- CSi5 (P-3m1): PET-OMat-S (machine-learned potential) average volume per atom 18.1 Å³/atom
- filled skutterudite Os₄LaAs₁₂, -1.6% uniaxial strain along [111]: r²SCAN average volume per atom 18.4 Å³/atom